crystal; symmetry; case; theory; remark; ⁹⁹Tc nuclear quadrupole coupling constant (NQCC), eQV_zz/h [MHz]
α-alumina; No. 167; technetium dopant on an aluminum site, charge +3, spin 1/2, about C1 symmetry, nucleus: Tc with 6 O at 1.76 to 1.97 Å, part of the defect and with the most spin; DD-PBE0 on HSE06 geometries; not checked against measurements; -38.4